Compound; Symmetry; Case; Theory; Result
In2Sn; I4/mmm; -; r2SCAN meta-GGA; "Vzz(In) 3.19 ×10²¹ V/m²; quadrupole asymmetry parameter for indium 0.00; magnitude of the In quadrupole coupling constant 59.5 MHz; max. NQR freq. (In) 9.92 MHz; Vzz(Sn) 3.93 ×10²¹ V/m²; quadrupole asymmetry parameter for tin 0.00"
As₂SiTi₆; P6̄2m, hexagonal; -; r2SCAN meta-GGA; "ε2 at 0.5 eV excluding the intraband (Drude) term 45; ε2 at 0.75 eV excluding the intraband (Drude) term 44; ε2 at 1 eV excluding the intraband (Drude) term 40; ε2 at 1.25 eV excluding the intraband (Drude) term 42; ε2 at 1.5 eV excluding the intraband (Drude) term 43; ε2 at 2 eV excluding the intraband (Drude) term 19"
Rb2KEuF6; P21/c; -; r2SCAN meta-GGA; formation energy from the elements -3.4 eV/atom
IrO₄Pt; I4₁md, tetragonal; 193Ir Mössbauer effect; r2SCAN meta-GGA; isomer shift at Ir nuclei with respect to a metallic Ir absorber -0.95 mm/s
Au₅Bi₆; C2/m, monoclinic; -; r2SCAN+rVV10; "mean atoms-in-molecules (AIM) basin volume for Au 23.7 Å^3; mean atoms-in-molecules (AIM) basin volume for Bi 26.4 Å^3"
AuMnPSr; P4/nmm, tetragonal; -; r2SCAN meta-GGA; DOS at EF 0.39 per eV per atom
GeSb₆Zr₁₀; P3̄1m, trigonal; -; r2SCAN meta-GGA; "magnitude of the Sb quadrupole coupling constant 110 MHz; max. NQR freq. (Sb) 30.0 MHz"
Bi₆O₁₆S₂Zn; C2, monoclinic; -; r2SCAN shifted to the HSE06 gap+SOC; "direct absorption onset at α = 1 μm⁻¹ 4.04 eV; theoretical absorption threshold measured from the band-gap energy 0.18 eV; direct absorption onset at α = 10 μm⁻¹ 4.60 eV; optical absorption coefficient for vertical transitions at a wavelength of 589 nm 0.00 per μm; ideal solar cell efficiency η (thickness L = 0.5 μm, direct absorption) 0.0 %"